Simulation summary

Formula, Symmetry, Case, Functional, ΔEf [eV/atom], experiment
ZnZrF6, R-3, -, r2SCAN+U, -3.50, -
Ca3CrN3, R-3, -, r2SCAN+rVV10, -1.12, -
Gd3AlO6, Cmc21, -, DFT (PBE), -3.35, -
Fe6Rh2N, Cmmm, -, r2SCAN meta-GGA, -0.05, -
Pr2O3, R-3c, -, r2SCAN meta-GGA, -3.54, "Pr2O3 (phase not stated): formation enthalpy -436.8 kcal/mol (298 K, combustion calorimetry)"
C5H3NI2, Fmm2, -, r2SCAN+D4, 0.14, -
Heusler Co2NbGa, -, -, DFT (PBE), -0.33, -
Li2Ni2TeO6, Cm, -, r2SCAN+U, -1.57, -
Li2BeSi, F-43m, -, r2SCAN meta-GGA, -0.17, -
FeUN2Br2, Cmcm, -, r2SCAN+rVV10, -0.98, -
LiZnAlF6, P-31c, -, DFT (PBE), -2.99, -
RbGd3O4F2, P21/m, -, HSE06 hybrid DFT, -3.42, -
LiTi2Pt3As3, P3m1, -, r2SCAN meta-GGA, -0.82, -
Ti4Se5, P-1, without spin polarization, r2SCAN meta-GGA, -1.21, -
Tl2Cu2SnS4, Ibam, -, DFT (PBE), -0.32, -
KNaSiF6, F-43m, -, DFT (PBE), -3.10, -
ThTiI6, R3, -, r2SCAN+rVV10, -1.21, -
high-pressure Ama2 LiBH4, -, -, r2SCAN meta-GGA, -0.35, LiBH4 (Pnma): formation enthalpy -45.6 kcal/mol (298 K)
Ni9Ga7, Pm-3m, -, r2SCAN meta-GGA, -0.33, -
NaLiLu2O4, Cccm, -, HSE06 hybrid DFT, -2.92, -
PbBiO2F, Pnma, -, r2SCAN+rVV10, -1.68, -
AgBrCl, C2/m, -, r2SCAN+rVV10, -0.43, -
Nb2MoO8, Cm, without spin polarization, r2SCAN meta-GGA, -2.57, -
Ni2V2O7, C2/m, -, r2SCAN+U, -1.94, -
Ti8Rh, R-3, -, DFT (PBE), -0.18, -
K4Tc2NCl9, P4/mmm, -, r2SCAN+rVV10, -1.65, -
BaCrH8, I-4m2, -, r2SCAN meta-GGA, -0.04, -
Na2Pb6Te7, Fm-3m, -, r2SCAN+rVV10, -0.47, -
AsI3, R-3, -, HSE06+D3, -0.18, "formation enthalpy -14 kcal/mol, or -0.152 eV/atom"
BeGa3SbTe4, P1, -, r2SCAN meta-GGA, -0.38, -
AgZnPS4, I-4, -, DFT (PBE), -0.36, -
Lu2O3, R-3c, no spin, DFT (PBE), -3.48, "Lu2O3 (cubic, Ia-3): formation enthalpy -1878.2 kJ/mol (298 K)"